Simulation summary

## rhombohedral Ta2Os2Ga (R-3m, No. 166)
r2SCAN results
formation energy per atom: -0.33 eV/atom

## trigonal Nb2Ni9Zn (P-3m1, No. 164)
PBEsol results
formation energy per atom: -0.27 eV/atom

## rhombohedral Ba4Pt7Si2 (R-3m, No. 166)
r2SCAN results
formation energy per atom: -0.93 eV/atom

## hexagonal K2Na4(O2)3 (P-6m2, No. 187)
HSE06 results
formation energy per atom: -1.03 eV/atom

## HgAl2Te4 (I-4)
HSEsol results
formation energy per atom: -0.50 eV/atom

## triclinic (C6H4O2)(Cl2) (P-1, No. 2)
r2SCAN+D4 results
formation energy per atom: -0.17 eV/atom

## hexagonal CsAuTe (P6_3/mmc, No. 194)
r2SCAN+rVV10 results
formation energy per atom: -0.77 eV/atom

## tetragonal NaPtPb (P4/nmm, No. 129)
r2SCAN results
formation energy per atom: -0.32 eV/atom